Simulation summary

We ran ωB97X-D3(BJ) on gaseous Cu(NHMe) (name: (methylamido)copper) and found that its copper–nitrogen distance is 1.829 angstrom. We ran transition-state theory on PBEsol on a homoepitaxial Ru adatom at the A step of Ru(0001) (square microfacet, Sb in every third edge site) (remark: the same calculation in r2SCAN+rVV10 missed its lab check on barriers; the adatom is metastable, as it's lower once it enters or rearranges the surface; functionals disagree on its spin; the added element's arrangement is assumed; the prefactor is assumed, and may be tenfold off) and found that its exchange-mediated step-descent rate per path, 25 °C is 1.6e+06 s⁻¹, its exchange-mediated step-descent rate per path, 100 °C is 2.9e+07 s⁻¹, its exchange-mediated step-descent rate per path, 250 °C is 8e+08 s⁻¹ and its exchange-mediated step-descent rate per path, 400 °C is 5.1e+09 s⁻¹. When the gas-phase dissociation Sb(SiMe3) → Sb + SiMe3 is calculated with PBE0-D3(BJ)//ωB97X-D3(BJ) (remark: not checked against measurements), the bond strength (BDE, 0 K) is 2.34 eV. We ran r2SCAN+rVV10 on a free-standing (110) film of 8 cation layers cut from polar orthorhombic (Pmn21) HfO2 (indexed on a 3.4 × 5.1 × 3.8 Å cell, bare) (remark: not checked against measurements) and found that its d_1,2 (cation layers numbered from the surface, mean of both surfaces) is 2.804 angstrom, its d_2,3 (cation layers numbered from the surface, mean of both surfaces) is 2.840 angstrom, its d_3,4 (cation layers numbered from the surface, mean of both surfaces) is 2.836 angstrom and its d_4,5 (cation layers numbered from the surface, mean of both surfaces) is 2.837 angstrom. We ran transition-state theory on optB88-vdW//r2SCAN+rVV10 on the reaction Hf(OtBu)4 → Hf(OtBu)3* + OtBu* (Hf(OtBu)4 = tetrakis(tert-butoxo)hafnium) at a full inhibitor layer of acetic acid (bound by AcOH → C2H3O2* + ½ H2; 7.4 per nm²) on clean (110) facet of W (1.48 nm² cell, gas at 10 Pa) (remark: not checked against measurements; a surface atom is drawn up, over an unknown barrier; from a constrained structure, not a true saddle; the inhibitors move aside, over an unknown barrier; with estimated vibrations) and found that its log10 of the surface reaction rate constant relative to the adsorbed state, k in s⁻¹, T = 250 °C is -67.1. We ran DFT-PBEsol on the Lu vacancy on Lu/Si-terminated CrB-type LuSi(001) (ideal cut) (remark: the same calculation in r2SCAN missed its lab check on pure metals' adatoms; this ideal face wouldn't be stable in equilibrium) and found that its migration energy barrier in the [100] direction is 1.66 eV and its diffusion activation energy Q = E_f + E_m along [100], stoichiometric crystal at 300 °C is 2.72 eV. We ran ωB97M-V/SMD//B3LYP-D4 on the aqueous cleavage of the Sn-O bond of Sn(CH3)(OH)2-OSn(OH)2CH3 (a cluster model of a tin-oxo resist) by two HF (3 further explicit waters, etchant at 1 mol/L, its parts already together, a path on which the metal first binds the new group) (remark: this method missed its lab check; the metal has fewer neighbors than in many solids, so may react far more easily than its film; the metal may hold too few waters; ωB97M-V's barriers on metals are below measured ones; forms with a further bridge, which can be much lower, were left out) and found that its gas-phase electronic energy component of the Gibbs free energy of activation at 25 °C is 63.8 kJ/mol, its solvation part of ΔG_act (continuum model, T = 25 °C) is -15.3 kJ/mol, its vibrational zero-point term in the activation Gibbs energy at T = 25 °C is -8.1 kJ/mol, its thermal enthalpy contribution to ΔG‡ at 25 °C is 1.6 kJ/mol and its entropic contribution (−TΔS‡) to the Gibbs free energy of activation at 25 °C is -6.7 kJ/mol. When AlH(CH3)2F* + TaF4* → Ta(CH3)F4* + AlH(CH3)F* on Al3Ta(110) (Al termination) is calculated with r2SCAN+rVV10//rev-vdW-DF2 (remark: this method puts whole depositions too far uphill), the energy of reaction with all species adsorbed separately is -0.25 eV. When gaseous Ti(vinyl)(OMe)3 (name: trimethoxo(vinyl)titanium) is calculated with ωB97X-D3(BJ), the net Hirshfeld charge on the Ti atom is 0.61 e, the Hirshfeld charge of the vinyl ligand is -0.17 e and the net Hirshfeld charge per methoxo group is -0.15 e. We ran PBEsol ΔSCF on r2SCAN geometries on substitutional N in carbon (space group No. 227) (charge -1, atom: C with 1 N at 1.44 Å and 3 C at 1.52 to 1.56 Å, 1.4 Å from the defect) (remark: such values missed their lab check) and found that its E_B(C 1s) − E_B(C 1s, perfect crystal) is 0.03 eV. When Sc replacing Si in 4H-carborundum (space group No. 186) (in its lowest form at each charge) is calculated with DFT-HSE06 (remark: not checked against measurements), the lowest eigenvalue of the elastic dipole tensor in charge state 0 (positive for lattice expansion) is 9.9 eV, the P_2 (q = 0), elastic dipole tensor eigenvalue with P_1 ≤ P_2 ≤ P_3 (positive for expansion) is 14.7 eV and the P_1 in the 0 charge state (elastic dipole principal values ordered P_1 ≥ P_2 ≥ P_3, positive for dilatation of the crystal) is 15.6 eV. When wurtzite AlN with Sc on an Al site and O on an N site, paired, at the 180° domain wall on (11-20) (the armchair inversion boundary, charge +1, defect at (0.333, 0.667, 0) and (-0.333, 0.333, 0) of the non-polar parent's cell, one defect per 107 Å² of wall) is calculated with LDA on r2SCAN+rVV10 geometries (remark: not checked against measurements; uncorrected for its images' field, which can attract the wall), the domain-wall binding energy of the defect (positive = bound) is 0.175 eV and the absolute value of the defect energy difference between the two domains is 0.000 eV. When the reaction Mg* + 2 F* + Sn(acac)2(g) → Mg vacancy + MgF(acac)(g) + SnF(acac)(g) at a top Mg atom (originally bonded to 5 F) on MgF2 surface with (110) orientation (1.58 nm² cell) is calculated with rev-vdW-DF2//r2SCAN+rVV10 (remark: r2SCAN+rVV10 missed its lab check on which materials etch), the energy of the overall reaction per atom removed is 4.41 eV. When strontium-doped HfO2 in the polar Pca2_1 phase, Sr on 3.12% of cation sites with compensating V_O on 1.56% of O sites (stress-free, one quasi-random Hf31SrO63 cell, uniform polarization reversal with the polar and spacer layers swapping roles) is calculated with HSE06 on r2SCAN+rVV10 geometries (remark: another path to the same state is lower), the calculated energy gap (at the transition state) is 5.4 eV. We ran PBEsol on r2SCAN+rVV10 geometries on (0001)-oriented wurtzite-type GaN between B-terminated TiB2(0001) electrodes at zero bias (8 cation planes thick, AlB2-type TiB2 strained to fit the film, abrupt single-domain model) (remark: the same calculation in r2SCAN+rVV10 missed its lab check; the electrode is strained by up to 5.2%; carriers spilled into the film in r2SCAN+rVV10, so barriers and fields reflect a pinned band edge, not the interface; includes any change in the interface's bonding) and found that its n-type SBH difference between polarization states (away from minus toward the electrode) is -1.33 eV. When In solute atom at an Zn lattice site near the I2 SF on (0001) of zinc(II) oxide (space group No. 186) (charge +1) is calculated with DFT-r2SCAN (remark: not checked against measurements), the dopant segregation energy at the site closest to the fault plane, taken from the side of the polar fault with the lower dopant energy, negative values meaning segregation is favored is 0.117 eV and the minimum segregation energy over sites near the planar fault, for the side of the polar fault on which the defect has the lower energy, negative if bound to the fault is 0.001 eV. When the reaction MoCl5 → MoCl4* + Cl* at a full inhibitor layer of methanethiol (bound by MeSH → CH3S* + ½ H2; 6.2 per nm²), less one molecule per cell, on TiN (100), bare (1.78 nm² cell, gas at 10 Pa) is calculated with transition-state theory on optB88-vdW//r2SCAN+rVV10 (remark: not checked against measurements; from a constrained structure, not a true saddle; its electronic state is in doubt; other bonds change too; the adsorbed precursor is ionized, so this holds only at about one per cell; the product can fall back, so it assumes a further step that takes 1 s; the rate leaves out the wait in a deeper state, so may be far too fast; the top may be a constrained point on the way into the layer; with estimated vibrations), the log10 of the net rate per site in s⁻¹ at 250 °C, ignoring competing reactions is 4.0, the log10 of the net rate per site in s⁻¹ at 400 °C, ignoring competing reactions is 0.2 and the log10 of the net rate per site in s⁻¹ at 550 °C, ignoring competing reactions is -2.5. When Cr in an interstitial position in lead zirconate titanate 50/50 (space group No. 160) is calculated with G₀W₀@r2SCAN + r2SCAN relaxation energies (remark: a lower state may be missing; less sure for a partly filled d or f shell; an unsure finite-size correction; the host's gap is unsure; not converged with the cell's size; not checked against measurements), the trap level E_t − E_v (+6/+5) is 0.55 eV. We ran r2SCAN+rVV10//rev-vdW-DF2 on the elementary step CHCHCHCHCH* + O* → CHCHCHCHC* + OH* on Rh(111) (remark: not checked against measurements; the slab's lower magnetic state isn't used) and found that its energy of reaction with all species adsorbed separately is -0.03 eV. We ran HSE06 on r2SCAN geometries on an In atom (neighbours O at 2.07, 2.17, 2.21 and 2.24 Å; nearest metal Zn at 2.91 Å; 2.64 Å from the defect) with the most spin in its sphere at an O vacancy (charge +1; the missing O was bonded to 3 In and 2 Zn; nearest metals In at 2.4 Å, Zn at 2.4 Å, In at 2.5 Å, Zn at 2.5 Å and In at 2.6 Å) in amorphous In-Ga-Zn oxide (In:Ga:Zn = 4:1:1) (remark: not checked against measurements; a learned potential made the glass; it may ionize in a larger cell; this method's Ga and In couplings were 30 to 70% too small in two measured radicals; the isotropic part lacks core polarization; this form is never the stable one in HSE06) and found that its ¹¹⁵In isotropic hyperfine coupling constant is 3976 MHz, its smallest-magnitude principal value of the ¹¹⁵In hyperfine tensor is 3903 MHz, its ¹¹⁵In HFCC (intermediate-magnitude principal component) is 3908 MHz and its ¹¹⁵In hyperfine interaction along the principal axis of strongest coupling is 4118 MHz. When the reactant complex of the gas-phase oxidative addition Ir(C2H4)Cp + SiH2Cl2 → Ir(SiH2Cl)(C2H4)CpCl (singlet) is calculated with r2SCAN-D4//ωB97X-D3(BJ) (remark: not checked against measurements), the enthalpy at 298 K with respect to the infinitely separated reactants is -52.4 kJ/mol. When the reaction Zn* + 2 F* + 2 HNMe2(g) → Zn vacancy + Zn(NMe2)2(g) + 2 HF(g) at a top Zn atom (originally bonded to 5 F) on ZnF2 surface with (110) orientation (1.65 nm² cell) is calculated with ωB97M-V//r2SCAN+rVV10 (remark: r2SCAN+rVV10 missed its lab check on which materials etch), the energy of the overall reaction per atom removed is 5.11 eV. When a-Ga2O3 containing one V_O (180-atom sample no. 3) is calculated with HSE06 (relaxed in HSE06) + transition-state theory with r2SCAN prefactors (remark: a learned potential made the glass; not checked against measurements), the E_a from an Arrhenius fit of the defect diffusivity over 100–400 °C, charge state +2 is 1.60 eV and the log10 of the diffusion pre-exponential factor D_0 in cm²/s, charge state +2, 100 to 400 °C is -2.0. When a Si atom (in SiH2; bonded to 2 H, and to O and Al of the surface) of reacted SiH2 (turned into H3OSi (with OH from the slab, on Al)) on amorphous Al2O3 with a surface OH density of 7.2 nm⁻² (coverage 0.90 per nm²) is calculated with r2SCAN ΔSCF on r2SCAN+rVV10 geometries (remark: its lab check passed, but had no case like this; one small patch, and a learned potential made the glass; the surface is metastable, as it has a lower form; other products may be lower), the Si 2p3/2 XPS binding energy referred to the vacuum level of the surface before adsorption and calibrated to a single measured peak is 105.44 eV. When (cyclopentadienyl)tris(dimethylamido)hafnium adsorbed on a full inhibitor layer of CF3COOH (bound by CF3COOH → C2O2F3* + ½ H2; 6.1 per nm²), less one molecule per cell, on clean (111) facet of Cu (1.48 nm² cell, gas at 10 Pa) is calculated with transition-state theory on optB88-vdW//r2SCAN+rVV10 (remark: not checked against measurements; the adsorbed precursor is ionized, so this holds only at about one per cell; with estimated vibrations), the log10 θ_eq of the intact molecule at 250 °C, neglecting reactions is -3.5. We ran LAK ΔSCF on r2SCAN geometries on an O atom (neighbours Ga at 1.81 Å (which has 4 O), Zn at 1.94 Å (4 O), Zn at 2.01 Å (3 O), Zn at 2.46 Å (5 O); 2.49 Å from the defect) at interstitial H (charge -1; as H on metal; nearest metals Zn at 1.7 Å, Zn at 1.8 Å, Ga at 3.0 Å, Ga at 3.0 Å and Zn at 3.2 Å) in amorphous InGaZnO4 (remark: not checked against measurements; a learned potential made the glass; usually not the lowest form at this charge; without the cell's charged background, about 0.2 eV higher per unit of positive charge) and found that its ΔBE(O 1s) relative to the O mean in the defect-free film is -0.55 eV. When an M-phase (P21/c) Hf0.5Zr0.5O2 (001) film with 8 layers of metal ions and vacuum on both sides (Hf and Zr in alternate planes, bare) is calculated with r2SCAN+rVV10 (remark: not checked against measurements), the mean bond distance from O to its 2 nearest-neighbor cations at the surface where the vacuum level is lower is 2.03 angstrom, the average Bader charge of 2-fold cation-coordinated oxygen at the lower-vacuum-level surface is -1.27 e, the mean bond distance from O to its 3 nearest-neighbor cations at the surface where the vacuum level is lower is 2.05 angstrom, the average Bader charge of 3-fold cation-coordinated oxygen at the lower-vacuum-level surface is -1.28 e, the mean bond distance from O to its 4 nearest-neighbor cations at the surface where the vacuum level is lower is 2.24 angstrom and the average Bader charge of 4-fold cation-coordinated oxygen at the lower-vacuum-level surface is -1.37 e. When an O atom (neighbours Ga at 1.83 Å (which has 4 O), Ga at 1.94 Å (5 O), Zn at 2.25 Å (5 O), In at 2.38 Å (6 O); 2.39 Å from the defect) at an O vacancy (charge +2; the missing O was bonded to 2 Ga and 1 Zn; nearest metals Zn at 1.6 Å, Ga at 2.4 Å, Ga at 2.7 Å, Zn at 3.5 Å and Ga at 3.5 Å) in amorphous indium gallium zinc oxide with an atomic ratio of In:Ga:Zn = 2:3:1 is calculated with HSE06 on r2SCAN geometries (remark: such values missed their lab check; a learned potential made the glass), the NQCC C_Q for ¹⁷O is -3.28 MHz and the asymmetry parameter of the nuclear quadrupole interaction is 0.83. When an O atom (bonded to 4 In at 2.12 to 2.35 Å) in amorphous indium gallium zinc oxide with an atomic ratio of In:Ga:Zn = 3:1:1 (defect-free, quenched sample 2) is calculated with LAK on r2SCAN geometries (remark: such values missed their lab check; a learned potential made the glass), the NQCC C_Q for ¹⁷O is 1.17 MHz. When SiPh(OMe)3 adsorbed on amorphous SiO2 with 2.1 OSiMe3 and 2.1 OH per nm² (coverage 0.69 per nm², intact) is calculated with r2SCAN+rVV10 (remark: distant slab atoms move, so it may depend on the cell's size; one small patch, and a learned potential made the glass; the surface is metastable, as it has a lower form), the net Bader charge of the adsorbate is 0.03 e and the vacuum energy level shift on adsorption is -0.35 eV. We ran r2SCAN-D4//PBE0-D3(BJ) on the gas-phase reaction cyclo[C(CH2CH3)CH2CH2CH2CH] → cyclo[C(CH2CH3)CH2CH2CHCH] + H (remark: not checked against measurements) and found that its heat of reaction, ΔH, at 298 K is 322.6 kJ/mol. When gaseous GaMe(NiPr2) (name: (diisopropylamido)(methyl)gallium) is calculated with ωB97X-D3(BJ), the net Hirshfeld charge on the Ga atom is 0.31 e, the total Hirshfeld charge of the methyl group is -0.14 e, the Hirshfeld charge on the diisopropylamido ligand is -0.16 e, the Hirshfeld spin population on the Ga atom is 0.74, the CH3 spin population (Hirshfeld) is 0.16 and the Hirshfeld spin population on the diisopropylamido ligand is 0.10.